formula	space group	method	remark	top zone-centre optical mode [cm⁻¹]
Hf4TaN5	I4/mmm	PET-MAD-S 1.6 (machine-learned potential)	without LO-TO splitting	564